Relaxed structures from a DFT study of Hf on Mo's site beside an adatom of H in free-standing monolayer 2H-MoSe2

They can include metastable forms and reference structures, such as a clean host or a free molecule. Learned potentials proposed many of the starting structures, and made any amorphous part.

A slab (HHfMo35Se72, charge +2, net moment 1 μB), relaxed in r2SCAN+rVV10:
109
Lattice="19.822 0 0 -9.911 17.1663 0 0 0 19" pbc="T T F"
Se 3.313 1.899 7.715
Se 6.613 1.909 7.694
Se 9.916 1.908 7.677
Se 13.214 1.906 7.678
Se 16.524 1.901 7.699
Se 0.009 1.993 7.675
Se -1.657 4.808 7.669
Se 1.67 4.798 7.68
Se 4.969 4.77 7.686
Se 8.267 4.764 7.681
Se 11.564 4.767 7.679
Se 14.867 4.77 7.676
Se -3.306 7.639 7.678
Se 0.006 7.641 7.68
Se 3.311 7.634 7.679
Se 6.612 7.627 7.677
Se 9.918 7.625 7.681
Se 13.218 7.625 7.676
Se -4.949 10.487 7.685
Se -1.65 10.492 7.679
Se 1.648 10.493 7.675
Se 4.955 10.483 7.679
Se 8.266 10.479 7.688
Se 11.564 10.484 7.694
Se -6.591 13.328 7.702
Se 3.298 13.341 7.682
Se 6.591 13.322 7.681
Se 9.922 13.349 7.718
Se -3.307 13.353 7.699
Se -0.001 13.351 7.68
Se -8.161 16.155 7.696
Se -4.927 16.21 7.703
Se -1.645 16.209 7.686
Se 1.642 16.209 7.679
Se 4.918 16.196 7.669
Se 8.188 16.16 7.674
Mo 9.912 0.004 9.342
Mo -1.663 2.94 9.346
Mo 8.273 2.857 9.345
Mo 11.566 2.858 9.339
Mo 14.863 2.865 9.34
Mo -3.306 5.734 9.339
Mo 0.004 5.736 9.343
Mo 3.318 5.734 9.344
Mo 6.619 5.726 9.342
Mo 9.915 5.72 9.34
Mo 13.218 5.72 9.338
Mo -1.65 8.588 9.34
Mo 1.66 8.592 9.339
Mo 4.96 8.581 9.34
Mo 8.261 8.57 9.343
Mo 11.573 8.572 9.345
Mo 14.864 8.581 9.341
Mo -3.296 11.437 9.348
Mo 0 11.445 9.341
Mo 3.299 11.432 9.34
Mo 6.603 11.426 9.346
Mo -1.643 14.302 9.349
Mo 1.649 14.301 9.341
Mo 4.947 14.296 9.344
Mo 6.529 17.137 9.347
Mo 3.291 17.162 9.34
Mo 3.383 0.006 9.391
Mo 6.634 0 9.358
Mo 1.687 2.923 9.359
Mo 4.963 2.87 9.358
Mo -6.594 11.42 9.357
Mo 9.91 11.433 9.36
Mo 8.222 14.242 9.362
Mo 11.599 14.234 9.393
Mo -4.954 14.303 9.369
Hf -9.883 17.143 9.352
Se 3.323 1.931 11.028
Se 6.627 1.918 11.012
Se 9.922 1.909 11.006
Se 13.213 1.907 11
Se 16.517 1.907 10.989
Se 0.005 2.03 11.036
Se -1.662 4.816 11.015
Se 1.669 4.816 11.017
Se 4.972 4.785 11.009
Se 8.27 4.768 11.002
Se 11.566 4.766 10.998
Se 14.866 4.772 11
Se -3.304 7.637 11
Se 0.006 7.645 11
Se 3.31 7.64 11.003
Se 6.61 7.627 11.005
Se 9.917 7.62 11.002
Se 13.22 7.619 11.005
Se -4.939 10.472 11.012
Se -1.644 10.487 11.006
Se 1.649 10.491 11.004
Se 4.95 10.48 11.004
Se 8.254 10.468 11.009
Se 11.565 10.467 11.012
Se -6.566 13.288 11.044
Se -3.288 13.342 11.012
Se 0.006 13.347 11.006
Se 3.294 13.339 11.001
Se 6.574 13.311 11.02
Se 9.9 13.323 11.03
Se 8.154 16.145 11.042
Se -4.882 16.208 11.043
Se -1.628 16.208 11.012
Se 1.644 16.209 11.002
Se 4.908 16.197 11.018
Se -8.034 16.08 11.177
H -9.408 16.855 11.331

A slab (HHfMo35Se72, charge +2, net moment 3 μB), relaxed in r2SCAN+rVV10:
109
Lattice="19.822 0 0 -9.911 17.1663 0 0 0 19" pbc="T T F"
Se 0.005 2.042 7.144
Se -8.139 16.148 7.143
Se 3.308 1.909 7.187
Se 6.616 1.91 7.174
Se 9.908 1.909 7.173
Se 13.199 1.91 7.187
Se 16.504 1.917 7.194
Se -1.671 4.823 7.164
Se 1.668 4.829 7.158
Se 4.963 4.773 7.174
Se 8.259 4.767 7.175
Se 11.555 4.767 7.177
Se 14.851 4.775 7.177
Se -3.311 7.641 7.172
Se 0 7.648 7.175
Se 3.309 7.642 7.174
Se 6.608 7.625 7.173
Se 9.907 7.622 7.177
Se 13.209 7.625 7.17
Se -4.948 10.477 7.172
Se -1.647 10.492 7.171
Se 1.651 10.494 7.174
Se 4.948 10.477 7.182
Se 8.254 10.475 7.187
Se 11.562 10.473 7.177
Se -6.569 13.306 7.164
Se -3.287 13.341 7.175
Se 0.003 13.348 7.174
Se 3.295 13.346 7.192
Se 6.568 13.302 7.174
Se 9.913 13.333 7.195
Se -4.894 16.195 7.158
Se -1.637 16.209 7.173
Se 1.637 16.212 7.182
Se 4.893 16.202 7.173
Se 8.173 16.162 7.269
Mo 9.906 0.006 8.839
Hf 0.099 0.056 8.817
Mo 4.962 2.864 8.833
Mo 8.263 2.859 8.836
Mo 11.549 2.861 8.84
Mo 14.851 2.873 8.844
Mo -1.68 2.951 8.837
Mo 1.681 2.962 8.832
Mo -0.001 5.739 8.834
Mo 3.313 5.74 8.835
Mo 6.609 5.725 8.836
Mo 9.906 5.718 8.836
Mo 13.205 5.728 8.836
Mo 16.503 5.74 8.836
Mo -1.656 8.593 8.834
Mo 1.655 8.593 8.836
Mo 4.959 8.575 8.839
Mo 8.253 8.569 8.841
Mo 11.564 8.571 8.836
Mo 14.859 8.578 8.834
Mo -3.297 11.434 8.834
Mo 0.001 11.444 8.837
Mo 3.298 11.432 8.844
Mo 9.915 11.424 8.845
Mo 13.224 11.421 8.836
Mo -8.195 14.234 8.837
Mo -4.94 14.295 8.834
Mo -1.641 14.302 8.836
Mo 1.64 14.305 8.843
Mo -6.504 17.139 8.833
Mo -3.282 17.164 8.834
Mo 16.367 0.01 8.863
Mo 6.592 11.421 8.852
Mo 8.193 14.167 8.863
Mo 4.95 14.301 8.854
Mo 3.276 17.163 8.852
Se 8.174 16.162 10.4
Se 3.307 1.908 10.478
Se 6.614 1.91 10.495
Se 9.903 1.91 10.504
Se 13.193 1.919 10.504
Se 16.503 1.942 10.5
Se 0.008 2.038 10.519
Se -1.668 4.826 10.507
Se 1.668 4.827 10.509
Se 4.962 4.771 10.495
Se 8.258 4.767 10.496
Se 11.554 4.771 10.497
Se 14.85 4.785 10.499
Se -3.31 7.643 10.497
Se -0.002 7.646 10.494
Se 3.306 7.638 10.499
Se 6.607 7.62 10.504
Se 9.91 7.619 10.497
Se 13.211 7.626 10.5
Se -4.946 10.477 10.496
Se -1.65 10.491 10.499
Se 1.645 10.489 10.503
Se 4.94 10.466 10.507
Se 8.259 10.464 10.504
Se 11.57 10.467 10.499
Se -6.565 13.307 10.507
Se -3.289 13.34 10.494
Se -0.003 13.345 10.503
Se 3.285 13.34 10.502
Se 6.555 13.287 10.54
Se 9.935 13.32 10.5
Se -8.141 16.152 10.519
Se -4.896 16.196 10.509
Se -1.642 16.209 10.499
Se 1.624 16.211 10.507
Se 4.874 16.198 10.539
H 7.958 16.038 11.857

A slab (HHfMo35Se72, charge +2, net moment 1 μB), relaxed in r2SCAN+rVV10:
109
Lattice="19.822 0 0 -9.911 17.1663 0 0 0 19" pbc="T T F"
Se 3.314 1.907 7.715
Se 6.617 1.91 7.692
Se 9.914 1.909 7.676
Se 13.217 1.911 7.677
Se 16.537 1.9 7.703
Se 0.005 1.995 7.679
Se -1.654 4.817 7.664
Se 1.673 4.797 7.683
Se 4.966 4.77 7.687
Se 8.266 4.77 7.68
Se 11.568 4.768 7.678
Se 14.867 4.769 7.677
Se -3.303 7.64 7.678
Se 0.005 7.641 7.68
Se 3.312 7.639 7.677
Se 6.615 7.628 7.678
Se 9.916 7.627 7.68
Se 13.218 7.63 7.675
Se -4.95 10.488 7.682
Se -1.65 10.498 7.677
Se 1.652 10.493 7.675
Se 4.953 10.484 7.677
Se 8.266 10.485 7.687
Se 11.568 10.485 7.691
Se -6.597 13.336 7.703
Se 3.299 13.346 7.68
Se 6.596 13.324 7.684
Se 9.919 13.347 7.715
Se -3.304 13.355 7.694
Se -0.002 13.351 7.677
Se -8.167 16.163 7.685
Se -4.934 16.215 7.703
Se -1.645 16.213 7.683
Se 1.646 16.211 7.678
Se 4.915 16.195 7.665
Se 8.189 16.169 7.679
Mo 9.915 0.004 9.341
Mo 13.207 0.001 9.339
Mo 8.273 2.864 9.344
Mo 11.564 2.858 9.338
Mo 14.871 2.861 9.34
Mo -1.66 2.959 9.347
Mo -3.306 5.733 9.338
Mo 0.005 5.736 9.343
Mo 3.319 5.742 9.345
Mo 6.616 5.727 9.342
Mo 9.918 5.721 9.339
Mo 13.22 5.726 9.337
Mo -4.954 8.582 9.34
Mo -1.649 8.594 9.338
Mo 1.658 8.593 9.339
Mo 4.963 8.582 9.34
Mo 8.262 8.577 9.342
Mo 11.57 8.574 9.343
Mo -3.298 11.439 9.345
Mo 0.003 11.445 9.339
Mo 3.301 11.438 9.339
Mo 6.6 11.425 9.345
Mo -1.643 14.307 9.346
Mo 1.646 14.302 9.339
Mo 4.948 14.299 9.343
Mo 6.521 17.128 9.348
Mo 3.367 0.011 9.389
Mo 6.632 0.002 9.355
Mo 1.689 2.919 9.362
Mo 4.972 2.869 9.358
Mo -6.593 11.425 9.354
Mo 9.915 11.431 9.358
Mo 8.232 14.249 9.362
Mo 11.586 14.249 9.389
Mo -4.948 14.304 9.364
Hf -9.871 17.146 9.362
Se 3.326 1.937 11.028
Se 6.632 1.916 11.012
Se 9.92 1.909 11.004
Se 13.215 1.911 10.999
Se 16.528 1.905 10.986
Se 0 2.037 11.042
Se -1.66 4.827 11.02
Se 1.672 4.817 11.016
Se 4.971 4.785 11.008
Se 8.27 4.773 11.002
Se 11.569 4.768 10.997
Se 14.866 4.771 10.999
Se -3.302 7.639 10.999
Se 0.005 7.646 10.999
Se 3.311 7.645 11.004
Se 6.613 7.629 11.004
Se 9.915 7.622 11.002
Se 13.22 7.625 11.004
Se -4.94 10.475 11.009
Se -1.644 10.493 11.004
Se 1.652 10.493 11.002
Se 4.948 10.481 11.004
Se 8.255 10.474 11.008
Se 11.57 10.469 11.011
Se -6.571 13.298 11.035
Se -3.286 13.344 11.01
Se 0.004 13.348 11.004
Se 3.294 13.343 11
Se 6.579 13.314 11.016
Se 9.899 13.321 11.029
Se -4.889 16.211 11.036
Se -1.628 16.211 11.01
Se 1.647 16.21 10.999
Se 4.903 16.195 11.021
Se 8.149 16.151 11.043
Se -8.044 16.09 11.174
H -9.419 16.878 11.336

A slab (HHfMo35Se72, charge +2, net moment 1 μB), relaxed in r2SCAN+rVV10:
109
Lattice="19.822 0 0 -9.911 17.1663 0 0 0 19" pbc="T T F"
Se 0.005 2.037 7.144
Se -8.142 16.148 7.143
Se 3.308 1.908 7.186
Se 6.616 1.909 7.173
Se 9.908 1.907 7.171
Se 13.2 1.909 7.186
Se 16.505 1.916 7.195
Se -1.67 4.821 7.163
Se 1.668 4.825 7.157
Se 4.963 4.772 7.173
Se 8.259 4.766 7.174
Se 11.555 4.766 7.176
Se 14.852 4.774 7.176
Se -3.311 7.639 7.172
Se 0 7.645 7.175
Se 3.309 7.641 7.173
Se 6.608 7.624 7.171
Se 9.907 7.621 7.176
Se 13.21 7.624 7.169
Se -4.949 10.476 7.172
Se -1.647 10.491 7.17
Se 1.651 10.492 7.173
Se 4.948 10.476 7.18
Se 8.254 10.473 7.186
Se 11.562 10.472 7.176
Se -6.569 13.306 7.163
Se -3.288 13.34 7.175
Se 0.003 13.347 7.173
Se 3.295 13.345 7.19
Se 6.569 13.301 7.172
Se 9.914 13.332 7.195
Se -4.897 16.195 7.157
Se -1.638 16.208 7.173
Se 1.637 16.211 7.18
Se 4.895 16.201 7.172
Se 8.176 16.163 7.268
Mo 9.907 0.005 8.838
Hf 0.103 0.057 8.822
Mo 4.962 2.862 8.833
Mo 8.263 2.858 8.834
Mo 11.549 2.86 8.839
Mo 14.851 2.872 8.844
Mo -1.681 2.952 8.838
Mo 1.683 2.961 8.833
Mo 0 5.737 8.834
Mo 3.313 5.738 8.834
Mo 6.609 5.724 8.834
Mo 9.907 5.718 8.835
Mo 13.206 5.726 8.835
Mo 16.504 5.738 8.835
Mo -1.656 8.591 8.833
Mo 1.655 8.591 8.835
Mo 4.959 8.574 8.838
Mo 8.253 8.568 8.839
Mo 11.564 8.57 8.835
Mo 14.859 8.577 8.833
Mo -3.297 11.433 8.833
Mo 0.001 11.443 8.836
Mo 3.298 11.431 8.842
Mo 9.915 11.422 8.844
Mo 13.223 11.42 8.835
Mo -8.193 14.231 8.837
Mo -4.941 14.295 8.834
Mo -1.641 14.3 8.835
Mo 1.64 14.304 8.842
Mo -6.504 17.14 8.833
Mo -3.284 17.163 8.833
Mo 16.368 0.008 8.862
Mo 6.592 11.42 8.85
Mo 8.193 14.168 8.862
Mo 4.95 14.3 8.852
Mo 3.277 17.162 8.85
Se 8.176 16.162 10.402
Se 3.308 1.908 10.479
Se 6.614 1.909 10.494
Se 9.903 1.909 10.502
Se 13.193 1.918 10.503
Se 16.503 1.941 10.499
Se 0.008 2.037 10.523
Se -1.668 4.825 10.508
Se 1.668 4.824 10.509
Se 4.962 4.771 10.493
Se 8.258 4.766 10.494
Se 11.554 4.77 10.496
Se 14.85 4.784 10.499
Se -3.31 7.641 10.496
Se -0.001 7.645 10.493
Se 3.306 7.637 10.498
Se 6.607 7.619 10.502
Se 9.91 7.618 10.496
Se 13.211 7.625 10.499
Se -4.947 10.476 10.496
Se -1.65 10.49 10.498
Se 1.645 10.488 10.502
Se 4.94 10.465 10.506
Se 8.259 10.463 10.503
Se 11.57 10.466 10.499
Se -6.565 13.306 10.508
Se -3.289 13.34 10.493
Se -0.003 13.344 10.502
Se 3.285 13.339 10.5
Se 6.555 13.286 10.538
Se 9.934 13.318 10.499
Se -8.141 16.151 10.523
Se -4.897 16.196 10.509
Se -1.643 16.208 10.498
Se 1.624 16.209 10.506
Se 4.874 16.197 10.538
H 7.958 16.038 11.857

A slab (HHfMo35Se72, net moment 1 μB), relaxed in r2SCAN+rVV10:
109
Lattice="19.822 0 0 -9.911 17.1663 0 0 0 19" pbc="T T F"
Se 3.314 1.906 7.716
Se 6.614 1.907 7.694
Se 9.912 1.907 7.682
Se 13.215 1.907 7.681
Se 16.534 1.898 7.712
Se 0.001 1.992 7.677
Se -1.656 4.815 7.668
Se 1.668 4.789 7.692
Se 4.961 4.768 7.693
Se 8.263 4.768 7.684
Se 11.565 4.767 7.683
Se 14.867 4.768 7.681
Se -3.305 7.64 7.682
Se 0.003 7.641 7.684
Se 3.307 7.638 7.679
Se 6.61 7.628 7.684
Se 9.913 7.626 7.684
Se 13.215 7.629 7.683
Se -4.952 10.489 7.687
Se -1.654 10.496 7.683
Se 1.648 10.492 7.681
Se 4.95 10.483 7.679
Se 8.262 10.485 7.693
Se 11.566 10.485 7.695
Se -6.606 13.339 7.713
Se -0.006 13.35 7.682
Se 3.295 13.342 7.683
Se 6.597 13.327 7.692
Se 9.916 13.343 7.715
Se -3.309 13.354 7.697
Se -8.174 16.164 7.677
Se -4.943 16.217 7.712
Se -1.649 16.21 7.687
Se 1.642 16.208 7.682
Se 4.913 16.192 7.668
Se 8.187 16.169 7.676
Mo 9.911 -0.001 9.342
Mo 8.268 2.864 9.345
Mo 11.564 2.857 9.339
Mo 14.863 2.862 9.341
Mo -1.655 2.957 9.348
Mo -3.307 5.734 9.34
Mo -0.001 5.739 9.345
Mo 3.313 5.746 9.346
Mo 6.615 5.724 9.343
Mo 9.914 5.72 9.34
Mo 13.219 5.722 9.339
Mo -4.955 8.583 9.342
Mo -1.651 8.592 9.341
Mo 1.656 8.59 9.34
Mo 4.955 8.583 9.341
Mo 8.261 8.575 9.343
Mo 11.564 8.574 9.345
Mo -3.301 11.441 9.348
Mo -0.002 11.445 9.341
Mo 3.3 11.437 9.34
Mo 6.591 11.424 9.346
Mo -1.648 14.304 9.348
Mo 1.644 14.299 9.34
Mo 4.939 14.297 9.344
Mo 6.523 17.119 9.347
Mo 3.291 17.162 9.34
Mo 3.346 0.015 9.388
Mo 6.633 0.001 9.356
Mo 1.691 2.902 9.362
Mo 4.97 2.865 9.359
Mo -6.596 11.422 9.356
Mo 9.914 11.429 9.359
Mo -4.949 14.302 9.365
Mo 8.244 14.252 9.361
Mo 11.568 14.261 9.388
Hf -9.872 17.144 9.355
Se 3.326 1.936 11.028
Se 6.628 1.914 11.011
Se 9.917 1.908 11
Se 13.213 1.907 10.998
Se 16.526 1.902 10.979
Se -0.002 2.03 11.041
Se -1.661 4.824 11.02
Se 1.668 4.808 11.009
Se 4.966 4.783 11.004
Se 8.266 4.771 11.001
Se 11.566 4.766 10.995
Se 14.866 4.769 10.998
Se -3.304 7.638 10.998
Se 0.003 7.645 10.999
Se 3.307 7.644 11.005
Se 6.609 7.628 11
Se 9.912 7.622 11.001
Se 13.217 7.623 11
Se -4.943 10.476 11.01
Se -1.648 10.492 11.003
Se 1.649 10.492 10.999
Se 4.945 10.481 11.004
Se 8.251 10.474 11.004
Se 11.567 10.469 11.011
Se -6.583 13.303 11.027
Se -3.292 13.345 11.011
Se 0 13.347 11.003
Se 3.291 13.341 10.999
Se 6.581 13.318 11.008
Se 9.896 13.318 11.029
Se -4.899 16.215 11.027
Se -1.633 16.209 11.009
Se 1.644 16.208 10.998
Se 4.903 16.192 11.019
Se 8.152 16.154 11.039
Se -8.054 16.095 11.174
H -9.415 16.902 11.332

A slab (HHfMo35Se72, net moment 1 μB), relaxed in r2SCAN+rVV10:
109
Lattice="19.822 0 0 -9.911 17.1663 0 0 0 19" pbc="T T F"
Se 6.61 1.91 7.722
Se 9.914 1.909 7.709
Se 13.214 1.908 7.709
Se 16.516 1.911 7.714
Se 0.013 1.992 7.68
Se -1.656 4.785 7.718
Se 1.666 4.795 7.715
Se 4.962 4.771 7.716
Se 8.264 4.768 7.711
Se 11.564 4.77 7.706
Se 14.868 4.773 7.709
Se -3.302 7.639 7.705
Se 0.002 7.639 7.708
Se 3.307 7.637 7.71
Se 6.61 7.63 7.711
Se 9.915 7.63 7.712
Se 13.217 7.63 7.709
Se -4.949 10.488 7.713
Se -1.65 10.494 7.709
Se 1.65 10.493 7.706
Se 4.952 10.486 7.71
Se 8.263 10.487 7.715
Se 11.564 10.49 7.722
Se -6.591 13.334 7.725
Se 3.298 13.348 7.707
Se 6.59 13.327 7.711
Se -3.304 13.354 7.724
Se -0.001 13.352 7.709
Se -8.174 16.165 7.724
Se -4.932 16.212 7.726
Se -1.644 16.211 7.712
Se 1.646 16.21 7.703
Se 4.939 16.211 7.715
Se 8.194 16.162 7.683
Se 3.307 1.904 7.75
Se 9.918 13.356 7.75
Hf -0.008 0.012 9.373
Mo 3.378 0.001 9.412
Mo 9.916 -0.001 9.367
Mo 16.487 0.014 9.375
Mo 1.669 2.914 9.388
Mo 4.966 2.873 9.385
Mo 8.268 2.862 9.37
Mo 11.565 2.865 9.365
Mo 14.864 2.866 9.368
Mo 18.146 2.883 9.376
Mo -3.309 5.743 9.367
Mo 0.007 5.742 9.372
Mo 3.316 5.739 9.374
Mo 6.614 5.726 9.37
Mo 9.915 5.722 9.367
Mo 13.214 5.722 9.365
Mo -4.951 8.583 9.368
Mo -1.65 8.589 9.367
Mo 1.653 8.592 9.368
Mo 4.957 8.584 9.368
Mo 8.261 8.579 9.37
Mo 11.569 8.579 9.371
Mo -6.592 11.429 9.382
Mo -3.297 11.44 9.373
Mo 0.001 11.446 9.367
Mo 3.298 11.442 9.367
Mo 6.601 11.429 9.372
Mo 9.908 11.433 9.384
Mo -8.215 14.244 9.411
Mo -4.948 14.303 9.39
Mo -1.643 14.306 9.373
Mo 1.65 14.305 9.366
Mo 4.944 14.292 9.37
Mo 8.216 14.265 9.385
Mo -3.279 17.164 9.381
Mo 3.284 17.163 9.366
Se 3.319 1.931 11.046
Se 6.625 1.915 11.034
Se 9.92 1.909 11.025
Se 13.21 1.908 11.022
Se 16.505 1.916 11.033
Se -1.663 4.795 11.025
Se 1.666 4.813 11.041
Se 4.967 4.784 11.035
Se 8.267 4.771 11.026
Se 11.566 4.769 11.024
Se 14.865 4.775 11.024
Se -3.301 7.638 11.029
Se 0.002 7.644 11.029
Se 3.307 7.643 11.029
Se 6.609 7.63 11.027
Se 9.915 7.625 11.026
Se 13.219 7.624 11.026
Se -4.94 10.476 11.034
Se -1.645 10.491 11.028
Se 1.65 10.494 11.027
Se 4.947 10.485 11.028
Se 8.253 10.477 11.034
Se 11.566 10.476 11.034
Se -3.287 13.345 11.034
Se 0.005 13.349 11.027
Se 3.294 13.347 11.027
Se 6.575 13.319 11.041
Se 9.9 13.334 11.042
Se -1.629 16.21 11.034
Se 1.647 16.209 11.028
Se 4.928 16.212 11.024
Se 0.004 2.027 11.083
Se -6.567 13.3 11.064
Se -4.889 16.208 11.062
Se 8.159 16.151 11.077
Se -8.058 16.101 11.172
H -9.444 16.915 11.32

A slab (HHfMo35Se72, net moment 1 μB), relaxed in r2SCAN+rVV10:
109
Lattice="19.822 0 0 -9.911 17.1663 0 0 0 19" pbc="T T F"
Se -8.16 16.154 7.141
Se 3.317 1.908 7.209
Se 6.615 1.906 7.207
Se 9.908 1.906 7.208
Se 13.206 1.907 7.218
Se 16.516 1.912 7.233
Se -0.002 2.015 7.177
Se -1.663 4.82 7.195
Se 1.666 4.798 7.204
Se 4.959 4.772 7.206
Se 8.259 4.767 7.206
Se 11.558 4.766 7.21
Se 14.858 4.773 7.208
Se -3.307 7.641 7.206
Se 0.002 7.643 7.203
Se 3.305 7.639 7.2
Se 6.607 7.626 7.207
Se 9.908 7.624 7.208
Se 13.213 7.628 7.207
Se -4.948 10.484 7.205
Se -1.649 10.493 7.204
Se 1.65 10.492 7.205
Se 4.946 10.478 7.205
Se 8.255 10.48 7.218
Se 11.566 10.478 7.213
Se -6.59 13.326 7.215
Se -3.294 13.345 7.206
Se 0.001 13.348 7.206
Se 3.297 13.344 7.217
Se 6.586 13.315 7.208
Se 9.919 13.328 7.223
Se -4.924 16.206 7.209
Se -1.643 16.206 7.204
Se 1.638 16.21 7.212
Se 4.898 16.196 7.196
Se 8.19 16.177 7.274
Hf 0.138 0.016 8.859
Mo 3.354 0.004 8.867
Mo 9.906 -0.001 8.868
Mo 1.686 2.903 8.863
Mo 4.964 2.864 8.864
Mo 8.261 2.862 8.865
Mo 11.554 2.859 8.869
Mo 14.855 2.873 8.873
Mo -1.658 2.951 8.867
Mo -3.314 5.738 8.866
Mo -0.002 5.744 8.863
Mo 3.312 5.746 8.862
Mo 6.609 5.72 8.864
Mo 9.907 5.72 8.866
Mo 13.211 5.724 8.867
Mo -4.956 8.584 8.865
Mo -1.65 8.591 8.864
Mo 1.654 8.588 8.863
Mo 4.951 8.579 8.865
Mo 8.257 8.572 8.868
Mo 11.561 8.572 8.867
Mo -6.593 11.422 8.869
Mo -3.297 11.439 8.865
Mo 0.001 11.444 8.865
Mo 3.3 11.433 8.868
Mo 6.583 11.42 8.874
Mo 9.916 11.425 8.875
Mo 8.23 14.189 8.888
Mo -4.937 14.295 8.867
Mo -1.645 14.3 8.866
Mo 1.643 14.301 8.87
Mo 4.945 14.299 8.876
Mo 11.583 14.261 8.876
Mo -3.28 17.162 8.865
Mo 3.281 17.158 8.878
Mo 6.466 17.154 8.882
Se 8.197 16.166 10.424
Se 3.318 1.912 10.519
Se 6.613 1.907 10.522
Se 9.904 1.908 10.527
Se 13.201 1.914 10.529
Se 16.516 1.929 10.515
Se -1.66 4.824 10.536
Se 1.668 4.8 10.521
Se 4.958 4.773 10.52
Se 8.257 4.767 10.523
Se 11.557 4.77 10.523
Se 14.858 4.781 10.528
Se -3.305 7.642 10.523
Se 0.003 7.643 10.523
Se 3.303 7.637 10.527
Se 6.604 7.622 10.523
Se 9.909 7.622 10.525
Se 13.214 7.628 10.525
Se -4.945 10.483 10.528
Se -1.648 10.491 10.524
Se 1.647 10.488 10.525
Se 4.939 10.47 10.532
Se 8.254 10.471 10.527
Se 11.572 10.472 10.528
Se -6.583 13.324 10.526
Se -3.293 13.344 10.526
Se -0.003 13.345 10.528
Se 3.289 13.338 10.526
Se 6.571 13.298 10.548
Se 9.933 13.315 10.537
Se -4.921 16.208 10.524
Se -1.646 16.206 10.528
Se 1.628 16.207 10.531
Se 0.002 2.02 10.552
Se -8.154 16.159 10.596
Se 4.884 16.191 10.563
H 7.887 16.01 11.859

A slab (HHfMo35Se72, charge +1), relaxed in r2SCAN+rVV10:
109
Lattice="19.822 0 0 -9.911 17.1663 0 0 0 19" pbc="T T F"
Se 3.313 1.903 7.719
Se 6.613 1.91 7.695
Se 9.914 1.909 7.679
Se 13.214 1.908 7.679
Se 16.528 1.903 7.703
Se 0.006 1.992 7.675
Se -1.656 4.811 7.67
Se 1.669 4.794 7.687
Se 4.965 4.77 7.69
Se 8.265 4.767 7.682
Se 11.565 4.768 7.68
Se 14.867 4.771 7.679
Se -3.305 7.64 7.68
Se 0.005 7.641 7.682
Se 3.309 7.637 7.679
Se 6.611 7.628 7.681
Se 9.916 7.627 7.682
Se 13.216 7.628 7.679
Se -4.95 10.489 7.686
Se -1.652 10.495 7.68
Se 1.649 10.493 7.678
Se 4.953 10.484 7.679
Se 8.264 10.483 7.689
Se 11.565 10.486 7.695
Se -6.597 13.334 7.707
Se 3.297 13.343 7.681
Se 6.594 13.325 7.685
Se 9.92 13.347 7.718
Se -3.308 13.355 7.699
Se -0.003 13.351 7.681
Se -8.167 16.16 7.685
Se -4.935 16.215 7.708
Se -1.647 16.21 7.686
Se 1.642 16.21 7.68
Se 4.918 16.197 7.669
Se 8.19 16.167 7.676
Mo 9.912 0.003 9.342
Mo -1.662 2.946 9.347
Mo 8.271 2.862 9.344
Mo 11.565 2.859 9.338
Mo 14.863 2.864 9.34
Mo -3.307 5.735 9.339
Mo 0.002 5.738 9.344
Mo 3.316 5.741 9.345
Mo 6.617 5.725 9.343
Mo 9.914 5.721 9.339
Mo 13.218 5.723 9.338
Mo -4.957 8.583 9.341
Mo -1.65 8.591 9.34
Mo 1.658 8.592 9.339
Mo 4.957 8.583 9.34
Mo 8.262 8.575 9.342
Mo 11.569 8.574 9.344
Mo -3.298 11.44 9.348
Mo -0.001 11.446 9.34
Mo 3.3 11.437 9.339
Mo 6.599 11.426 9.345
Mo -1.645 14.305 9.348
Mo 1.648 14.302 9.34
Mo 4.944 14.297 9.343
Mo 6.53 17.135 9.347
Mo 3.292 17.164 9.339
Mo 3.364 0.01 9.392
Mo 6.634 0.001 9.357
Mo 1.687 2.913 9.363
Mo 4.968 2.87 9.36
Mo -6.594 11.423 9.357
Mo 9.91 11.431 9.359
Mo 8.23 14.25 9.362
Mo 11.588 14.248 9.391
Mo -4.951 14.304 9.367
Hf -9.872 17.147 9.355
Se 3.325 1.935 11.029
Se 6.628 1.917 11.011
Se 9.92 1.91 11.002
Se 13.212 1.908 10.999
Se 16.52 1.907 10.986
Se 0.002 2.031 11.041
Se -1.661 4.82 11.016
Se 1.669 4.814 11.014
Se 4.969 4.786 11.007
Se 8.269 4.771 11.001
Se 11.566 4.768 10.996
Se 14.865 4.772 10.999
Se -3.304 7.639 10.999
Se 0.005 7.646 11
Se 3.309 7.643 11.003
Se 6.61 7.629 11.001
Se 9.915 7.622 11.001
Se 13.218 7.622 11.002
Se -4.94 10.474 11.01
Se -1.645 10.49 11.004
Se 1.65 10.493 11
Se 4.948 10.482 11.003
Se 8.252 10.472 11.007
Se 11.566 10.469 11.011
Se -6.572 13.295 11.037
Se -3.289 13.344 11.011
Se 0.004 13.348 11.003
Se 3.293 13.341 10.999
Se 6.577 13.316 11.014
Se 9.899 13.322 11.028
Se -4.889 16.213 11.037
Se -1.629 16.209 11.011
Se 1.645 16.21 10.999
Se 4.908 16.197 11.016
Se 8.153 16.15 11.04
Se -8.044 16.089 11.175
H -9.419 16.875 11.331
